Q: What does DFT-r2SCAN give for O6 Pb2 Sb1 Y1 (space group P21/c, monoclinic)?
A: The calculated least direct gap is 3.25 eV.

Q: What does DFT-r2SCAN give for As4 Ge1 Si1 Zn2 (space group I-4, tetragonal)?
A: The calculated least direct gap is 1.08 eV.

Q: What does r2SCAN+U give for Co1 Li1 O8 V4 (space group Imm2, orthorhombic)?
A: The calculated least direct gap is 0.26 eV.

Task: estimate the DFT-HSE06 result for AgInTe2 (space group I-42d).
Answer: calculated least direct gap 0.98 eV
Measurements on AgInTe2 (I-42d) find a smallest direct gap of 1.12 eV (300 K, absorption).